First-principles data

- gaseous ReO3Cl, name: chlorotrioxorhenium: binary-encounter-Bethe (BEB) theory on Hartree-Fock orbitals with an ωB97M-V threshold (remark: not checked against measurements; Hartree-Fock's electronic state may differ from DFT's) total electron-impact ionization cross section at 200 eV 8.47 Å², total electron-impact ionization cross section at 500 eV 5.30 Å², total electron-impact ionization cross section at 1000 eV 3.30 Å²
- ZrSi2 (Cmcm, no. 63), (130) surface, outer planes as cut: Zr/Si/Si/Zr at depths of 0.0/0.1/1.0/1.1 Å, axes: 3.7 × 14.8 × 3.7 Å: r2SCAN+rVV10//rev-vdW-DF2 (remark: not checked against measurements) work function 3.3 eV; vs measured: ZrSi2 (Cmcm): work function = 3.95 eV
- gas-phase silylation Mo(CH2CHCH2)Cp(CO)2 + SiH4 → Mo(CH2CHCH2)(SiH3)(CO)2 + CpH: PW6B95-D3(BJ)//ωB97X-D3(BJ) (remark: not checked against measurements; the saddle lies below the separated products) activation enthalpy at 298 K (from separated reactants, singlet path) 226.5 kJ/mol
- layer of atomic H on the Al-terminated Al3Ta(110) surface, 10.0 × 10¹⁴ H atoms/cm²: r2SCAN+rVV10 on rescaled rev-vdW-DF2 geometries (remark: the same calculation in rev-vdW-DF2 missed its lab check on pure metals) mean adsorption energy per H atom (H taken from gaseous ½ H2, negative if exothermic) -0.16 eV
- Cu2O(100) with 5.6 bridging OH per nm² (a model of copper's native oxide), reaction Ru(tmm)(CO)3 → C7H5O3Ru* + H* (by C-H scission; Ru(tmm)(CO)3 = tricarbonyl(trimethylenemethane)ruthenium), 1.43 nm² cell, gas at 10 Pa: transition-state theory on optB88-vdW//r2SCAN+rVV10 (remark: r2SCAN+rVV10 missed its lab check on sticking probabilities; a lower path may exist; with estimated vibrations) log10 of the rate constant of the reaction from the adsorbed state in s⁻¹ (250 °C) -2.1
- a-InGaZnO4 cooled at a rate of 270 × 10¹² K/s, O atom (neighbours Zn at 1.86 Å (which has 4 O), In at 2.08 Å (6 O), In at 2.08 Å (6 O)), defect-free, melt-quenched sample 2, broadened by 1 eV, energy scale aligned to the experimental peak of ZnO: r2SCAN with half a core hole (remark: not checked against measurements; a learned potential made the glass) peak cross-section of the O K-edge absorption (1st of 3 peaks) 0.90 Mb, peak cross-section of the O K-edge absorption (2nd of 3 peaks) 0.89 Mb, peak cross-section of the O K-edge absorption (3rd of 3 peaks) 0.72 Mb
- non-polar orthorhombic (Pbcn) HfO2 with La on 6.25% of the cation sites and Ta on 6.25% of the cation sites, stress-free, one quasi-random Hf28La2Ta2O64 cell: r2SCAN+rVV10 effective coordination number of La 6.2, mean bond length of La 2.370 Å, effective coordination number of Hf 5.8, mean bond length of Hf 2.083 Å, effective coordination number of Ta 5.6, mean bond length of Ta 1.987 Å
- amorphous 4:1:1 indium-gallium-zinc oxide, In atom (bonded to 6 O at 2.09 to 2.40 Å), quenched structure 4, no defects: DFT-r2SCAN (remark: such values missed their lab check, which had only other elements; a learned potential made the glass) quadrupole coupling C_Q of ¹¹⁵In -212 MHz, field-gradient asymmetry η 0.65
- SiCl2CH3* -> SiClCH3* + Cl* on δ-Ni2Si(100) with Ni termination, in the b < a < c setting: harmonic transition-state theory on RPBE//rev-vdW-DF2 log10 of the forward rate constant in s⁻¹ (200 °C) 9.9, log10 of the forward rate constant in s⁻¹ (300 °C) 10.4, log10 of the forward rate constant in s⁻¹ (400 °C) 10.7, log10 of the backward rate constant in s⁻¹ (300 °C, per site at unit coverages) 9.9
- H2O + F → HF + OH reaction with all species adsorbed on Rh(211): optB88-vdW//rev-vdW-DF2 (remark: the same calculation in rev-vdW-DF2 missed its lab check; the saddle is mainly another motion than the bond's breaking) activation barrier from the separately adsorbed reactants 0.17 eV
- interstitial H in a non-crystalline In-Ga-Zn mixed oxide (In:Ga:Zn = 1:1:2 by moles of metal), sample #5 (162 atoms), Fermi level at the CBM, relative to ½H2: DD-PBE0 (remark: a learned potential made the glass; not checked against measurements; includes a lasting rearrangement of the glass) formation energy at the most stable site (charge -1, as a hydroxyl beside two trapped electrons) 0.14 eV
- wurtzite GaN (P63mc), interstitial Co, charge +1, spin 1, about C3v symmetry, nucleus: Ga with 4 N at 1.94 to 1.96 Å, 3.81 Å from the atom with the most spin, mean of 3 alike: r2SCAN on HSE06 geometries (remark: the isotropic part lacks core polarization; in a test radical the isotropic part was over 25% off the all-electron value) isotropic ⁶⁹Ga hyperfine coupling a -1.15 MHz, axial ⁶⁹Ga hyperfine coupling b (A∥ = a + 2b) -0.35 MHz
- gaseous SnCl4(OMe2), name: tetrachloro(dimethyl ether)tin: ωB97X-D3(BJ) largest Cl-Sn-O angle 177 degrees
- amorphous In-Ga-Zn oxide (In:Ga:Zn = 2:1:2), H atom (of a hydroxyl; nearest O at 1.011 and 1.46 Å; its O has Zn at 1.90 Å (which has 4 O), In at 2.10 Å (6 O)) at interstitial H (charge -1; as a hydroxyl; nearest metals Zn at 2.3 Å, Zn at 2.4 Å, In at 2.5 Å, In at 2.7 Å and In at 3.3 Å): DFT-r2SCAN (remark: such values missed their lab check, which had only other elements; a learned potential made the glass; metals trap two of the electrons, and in HSE06 such forms are almost never as stable as charge +1; includes a lasting rearrangement of the glass) quadrupole coupling C_Q of ²H 0.163 MHz, field-gradient asymmetry η 0.06
- reactant complex of the gas-phase reaction HfCp2Cl2 + SiH3OH → Hf(OSiH3)Cp2Cl + HCl, singlet; second reactant: a molecular model of a lone silanol, in its smallest model; surface modeled: silica: PBE0-D3(BJ)//ωB97X-D3(BJ) (remark: not checked against measurements) enthalpy at 298 K relative to the separated reactants -29.4 kJ/mol
- La2TeI2 (R-3m, no. 166), r2SCAN-optimized geometry: r2SCAN + spin-orbit coupling + Boltzmann transport with a constant mean free path (remark: the same calculation in r2SCAN missed its lab check; without dispersion, so weakly bound layers or chains may lie too far apart; the mean Hall coefficient's sign depends on the scattering that is assumed; so anisotropic that a polycrystal's value can lie far from the mean; numerically unsure, as it hardly conducts in one direction) ordinary weak-field Hall coefficient at 295 K (negative if electron-like) (field along a) -7.93 ×10⁻¹⁰ m³/C, ordinary weak-field Hall coefficient at 295 K (negative if electron-like) (field along c) -8.80 ×10⁻¹⁰ m³/C, ordinary weak-field Hall coefficient at 295 K (negative if electron-like) (averaged over directions) -8.22 ×10⁻¹⁰ m³/C
- bare Ru(0001), reaction [C2H3O2]* + Ru(chd)(CO)3 → [C2H3O2]Ru(chd)(CO)2* + CO (Ru(chd)(CO)3 = tricarbonyl(1,3-cyclohexadiene)ruthenium) at a full inhibitor layer of acetic acid (bound by AcOH → C2H3O2* + ½ H2; 7.6 per nm²), less one molecule per cell,, 1.57 nm² cell: r2SCAN+rVV10 (remark: not checked against measurements; from a constrained structure, not a true saddle) transition-state energy (relative to the separated reactants) 1.83 eV, activation barrier (from the adsorbed state) 2.36 eV
- wurtzite GaN with Mg on 8.33% of the cation sites and Ti on 8.33% of the cation sites, stress-free, one quasi-random Ga40Mg4Ti4N48 cell: r2SCAN+rVV10 (remark: not checked against measurements) static permittivity perpendicular to c (at fixed strain) 10.21, static permittivity along c (at fixed strain) 11.87
- gas-phase dissociative ionization e⁻ + CF2=CFCH=CH2 → C2F3⁺ + C2H3 + 2 e⁻, parent molecule: 1,1,2-trifluoro-1,3-butadiene: B2GP-PLYP-D3(BJ)//ωB97X-D3(BJ) (remark: this method's mean absolute error is over its lab check's limit; a ground state's spin is unsure) thermochemical threshold energy at 0 K 15.28 eV
- CO adsorbed on the (0001) face of β-Si3N4 carrying 6.0 × 10¹⁴ cm⁻² NH2 and 6.0 × 10¹⁴ cm⁻² NH, coverage 0.67 per nm², reacted: CH2NO (with NH2 from the surface, on Si): HSE06-D3//r2SCAN+rVV10 (remark: not checked against measurements; other products may be lower) reactive adsorption energy from the gas (negative if exothermic) -0.26 eV
- reconstructed fluorinated wurtzite ZnO(10-10) surface bearing F, after adsorption of 0.7 HF molecules per nm², simulation cell with a 1.34 nm² cross-section parallel to the surface: RPBE//r2SCAN+rVV10 (remark: a rebuilt layer, which a real surface needn't reach) shift of the vacuum level from the unmodified surface (against the potential deep in the slab) -0.33 eV
- gaseous Al(acac)(CH3)2, 10 Pa in 100 Pa of N2, acac: acetylacetonate: unimolecular rate theory on ωB97M-V//PBE0-D3(BJ) (remark: this method missed its lab check on main-group rates) log10 of the total one-step unimolecular decomposition rate in s⁻¹ (100 °C) -19.5, log10 of the total one-step unimolecular decomposition rate in s⁻¹ (200 °C) -12.7, log10 of the total one-step unimolecular decomposition rate in s⁻¹ (300 °C) -8.2, log10 of the total one-step unimolecular decomposition rate in s⁻¹ (400 °C) -5.1, temperature at which the total one-step unimolecular decomposition rate reaches 0.01 s⁻¹ 535 °C
- gas-phase reaction SiH2Cl2 + NH3 → SiH2Cl(NH2) + HCl: PBE0-D3(BJ) reaction enthalpy at 298 K 29.1 kJ/mol, reaction entropy at 298 K and 1 bar 2 J/(mol K)
- 4H-SiC, In_Si center, hexagonal Si site, spin moment 1 μB in charge state 0 and 0 μB in charge state -1: HSE06 + one-dimensional multiphonon theory (remark: from an extrapolated curve; near or past the s-wave limit, so it only shows fast capture; such values missed their lab check badly, and real capture can be far faster) direct multiphonon capture cross-section at 300 K (hole capture at charge -1) 4.5e-13 cm², direct multiphonon capture cross-section at 150 K (hole capture at charge -1) 8.6e-13 cm², direct multiphonon capture cross-section at 450 K (hole capture at charge -1) 3.2e-13 cm², direct multiphonon capture coefficient at 300 K (hole capture at charge -1) 4.1e-06 cm³/s, activation energy of the capture cross-section near 300 K (hole capture at charge -1) -0.02 eV